compound	symmetry	case	method	remark	result
InGaZnO4	P2/m	hydrogen–vacancy defect pair (H(i)–v(Zn)), with its cations ordered, net spin 1 μB at charge 0 and 0 μB at charge -1	DFT-HSE06	one charge is never the lowest (negative U); such energies were too low in their lab check	vertical emission energy if radiative (electron capture at charge 0) 0.76 eV; vertical photoionization energy (hole release from charge 0) 2.26 eV
Gd- and Ta-codoped o-ZrO2 (Pca2₁), Gd at 3.12% and Ta at 3.12% of the cation sublattice	-	stress-free, one quasi-random Zr30GdTaO64 cell	DFT-r2SCAN	not checked against measurements	Hill bulk modulus 200 GPa; Hill shear modulus 104 GPa
B-Nb2O5	-	phosphorus replacing oxygen, on the 4e site with 2 Nb neighbours at a mean 1.93 Å	r²SCAN with HSE06 band edges	a lower state may be missing; this method missed its lab check on levels	zero phonon line (hole capture at charge -1) 3.00 eV; relaxation energy (hole capture at charge -1) 0.92 eV; mean phonon energy (hole capture at charge -1) 48 meV; lower bound on the Huang Rhys factor (hole capture at charge -1) 19.3; classical barrier to nonradiative capture (hole capture at charge -1) 1.16 eV; emission width at 300 K (hole capture at charge -1) 0.58 eV
amorphous InGaZnO_x (In/Ga/Zn molar ratio 10/1/1)	-	In atom (bonded to 6 O; 3.56 Å from the defect) at an O vacancy (charge +2; the missing O was bonded to 3 In and 1 Zn; nearest metals Zn at 2.1 Å, In at 2.2 Å, In at 2.3 Å, In at 2.3 Å and Ga at 3.4 Å)	HSE06 on r²SCAN geometries	such values missed their lab check, which had only other elements; a learned potential made the glass	quadrupole coupling C_Q of ¹¹⁵In 139 MHz
Ir(111), with a quarter layer of O in fcc hollows (2×2)	-	Cl atom (bonded to Si) of intact adsorbed SiHCl3, coverage 0.98 per nm²	RPBE ΔSCF on r²SCAN+rVV10 geometries	its lab check passed, but had no case like this; partly dissociated, with a bond stretched by over 18%; at best metastable, as a reacted form is lower	core-level Cl 2p3/2 binding energy (from the Fermi level, calibrated to one measured line) 197.92 eV
isolated neutral V–Y atom pair	-	lowest electronic state found, classical scattering by the repulsive part of the potential, V striking Y at rest, by laboratory energy	scalar-relativistic r²SCAN	not checked against measurements	nuclear stopping cross section (at 157 eV) 282 eV Å²; nuclear stopping cross section (at 472 eV) 530 eV Å²; nuclear stopping cross section (at 1573 eV) 954 eV Å²; nuclear stopping cross section (at 4719 eV) 1420 eV Å²
a-Al2O3 (7.2 OH/nm²)	-	reaction [C6H6N]* + MoCl5 → Cl* + [C6H6N]MoCl4 at a full inhibitor layer of aniline (bound by aniline + OH* → C6H6N* + H2O; 4.5 per nm²), less one molecule per cell,, 1.11 nm² cell	rev-vdW-DF2//r²SCAN+rVV10	not checked against measurements; from a constrained structure, not a true saddle; one patch of a glass that a learned potential made; the slab has a lower form	transition-state energy (relative to the separated reactants) -0.04 eV; activation barrier (from the adsorbed state) 0.57 eV
gaseous GeMe2(tBu)	-	name: (tert-butyl)dimethylgermanium	ωB97X-D3(BJ)	-	shortest Ge-C distance (center to ligand) 1.967 Å; longest Ge-C distance (center to ligand) 1.994 Å; smallest C-Ge-C angle 108 degrees; largest C-Ge-C angle 110 degrees
N adatom on Cu(111)	-	-	RPBE//rev-vdW-DF2	the same calculation in rev-vdW-DF2 missed its lab check	formation energy (against NH3(g) and H2(g)) 2.53 eV
F in place of one Si atom 4.5 Å below the Mo/Si-terminated tetragonal MoSi2(110) surface	-	-	r²SCAN+rVV10 on rescaled rev-vdW-DF2 geometries	the same calculation in rev-vdW-DF2 missed its lab check on pure metals	substitution energy (F taken from gaseous HF minus ½ H2, Si returned to solid Si) 3.46 eV
dissociative attachment process e + RuHCl → H⁻ + RuCl in the gas phase	-	-	ωB97M-V//ωB97X-D3(BJ)	not checked against measurements; a ground state's spin is unsure	thermochemical threshold energy at 0 K 1.49 eV
clean Ru(0001)	-	surface Ru atom (bonded to H and 9 Ru; level with the adsorbate-free surface's top heavy atom; one of 6 alike) beside the adsorbed product of the step H2 → H* + H* (H2 dissociates at a bond to H), coverage 0.99 per nm²	RPBE ΔSCF on r²SCAN+rVV10 geometries	the product may have lower forms	core-level Ru 3d5/2 binding energy (from the Fermi level, calibrated to one measured line) 279.68 eV; core-level Ru 3d5/2 binding-energy shift (relative to the substrate's own line) -0.31 eV
Ge–Si bond cleavage by aqueous HF2⁻ in Ge(OSiH3)3-SiH3 (a cluster model of SiGe beneath its native oxide)	-	3 further explicit waters, etchant at 1 mol/L, associative path	LC-ωPBE-D3(BJ)/SMD//B3LYP-D4	this method missed its lab check; the change with temperature is unreliable; B3LYP-D4 and ωB97M-V disagree, so the saddle may be misplaced; ωB97M-V's barriers for Ge and SiGe are far above those from measured etch rates	log10 of the Eyring rate per bond in s⁻¹ (80 °C, 1 mol/L of etchant) -16.3
amorphous Ga-Zn-O with Ga:Zn = 5:1	-	Ga atom (neighbours O at 1.82, 1.83, 1.88 and 2.03 Å; nearest metal Ga at 2.73 Å; 1.92 Å from the defect) at an O vacancy (charge +2; the missing O was bonded to 3 Ga and 1 Zn; nearest metals Ga at 1.9 Å, Zn at 2.4 Å, Ga at 2.4 Å, Ga at 2.5 Å and Ga at 3.2 Å)	DFT-r2SCAN	such values missed their lab check; a learned potential made the glass	quadrupole coupling C_Q of ⁷¹Ga 40.9 MHz; field-gradient asymmetry η 0.26
bixbyite In2O3	Ia-3	interstitial nickel atom, in the growth that favours it most, with chemical potentials relative to the elements of 0 eV for Ni	r²SCAN with HSE06 band edges	a lower state may be missing; not checked against measurements	formation energy with Fermi level at valence band top (charge +2) -2.79 eV; formation energy with Fermi level in mid gap -0.18 eV
bixbyite Dy2O3	-	carbon replacing oxygen	DFT-HSE06	a charge may not be stable	zero phonon line (electron capture at charge +3) 2.86 eV; relaxation energy (electron capture at charge +3) 1.56 eV; emission peak if radiative (electron capture at charge +3) 1.30 eV; emission width at 300 K (electron capture at charge +3) 0.71 eV
monoclinic HfO2(-111) fluorinated to 18.3 F atoms/nm²	-	surface F atom (bonded to Hf, and to Hf of the adsorbate; 0.5 Å below the adsorbate-free surface's top heavy atom; one of 3 alike) beside reacted HfI4 (split into HfI3 (on F) and I (on Hf)), coverage 0.76 per nm²	PBEsol ΔSCF on r²SCAN+rVV10 geometries	its lab check passed, but had no case like this; the surface is metastable, as it has a lower form; other products may be lower	core-level F 1s binding energy (from the vacuum level of the adsorbate-free surface, calibrated to one measured line) 691.79 eV
an adatom of N on free-standing monolayer 2H-MoS2	-	-	rev-vdW-DF2	the same atoms are lower as another defect; not checked against measurements	formation energy when neutral (from N2 gas) 3.69 eV
reaction Hf(N(CH3)2)(NH)* + H* → Hf(NH)* + HN(CH3)2* on Hf/N-terminated HfN(100)	-	-	harmonic transition-state theory on RPBE//rev-vdW-DF2	the program warned about an electronic state; the saddle is only one stage's, and another may be higher; DFT didn't follow the whole path	log10 of the forward rate constant in s⁻¹ (200 °C, per site at unit coverages) -8.1; log10 of the forward rate constant in s⁻¹ (300 °C, per site at unit coverages) -4.2; log10 of the forward rate constant in s⁻¹ (400 °C, per site at unit coverages) -1.5; log10 of the backward rate constant in s⁻¹ (300 °C, per site at unit coverages) 9.8
Pt2Al3	P-3m1	platinum-on-aluminum antisite defect, the 1a Al site	LAK + defect scattering theory	not checked against measurements; spin-orbit coupling would change it	residual resistivity in the dilute limit (averaged over directions) 25.3 μΩ cm per at.%
the reaction CH3C(CH2)NC* → CH2C(CH2)NC* + H* on Ni/Si-terminated NiSi(111)	-	-	harmonic transition-state theory on r²SCAN+rVV10//rev-vdW-DF2	the same calculation in rev-vdW-DF2 missed its lab check on barriers; the surface itself rearranges; the barrier may be far too high, as the path may not begin at the reactant's lowest pose	log10 of the forward rate constant in s⁻¹ (200 °C) -1.2; log10 of the forward rate constant in s⁻¹ (300 °C) 1.3; log10 of the forward rate constant in s⁻¹ (400 °C) 3.1
gaseous InMe3(SMe2)	-	name: (dimethyl sulfide)trimethylindium	PBE0-D3(BJ)//ωB97X-D3(BJ)	not checked against measurements; the ion is at best metastable; a dipole-bound anion wouldn't show in this basis	adiabatic electron affinity (the anion is in loosely held pieces) -0.07 eV
bare Mo(110)	-	ordered monolayer of the alcohol C12H26O (R-OH → RO* + ½ H2, R = dodecyl), 3.58 molecules per nm², 1 per cell	rev-vdW-DF2	-	number of gauche bonds in the tails 0 per cell; mean number of bonds to the surface 3 per molecule; mean bond length from the molecule's O to the surface's Mo 2.20 Å
a free-standing (011) film of 8 cation layers cut from polar orthorhombic (Pca21) ZrO2	-	polar axis c, at +3% biaxial strain, with 1 × (OH⁻ added on the positive face and H⁺ added on the negative face) per 40 Å² cell	r²SCAN+rVV10	not checked against measurements	mean bond length of O bound to 2 cations (at the polarization's negative face) 2.08 Å; mean Bader charge of O bound to 2 cations (at the polarization's negative face) -1.32 e; mean bond length of O bound to 3 cations (at the polarization's negative face) 2.15 Å; mean Bader charge of O bound to 3 cations (at the polarization's negative face) -1.32 e; mean bond length of OH bound to 2 cations (at the polarization's negative face) 2.24 Å; mean Bader charge of OH bound to 2 cations (at the polarization's negative face) -0.72 e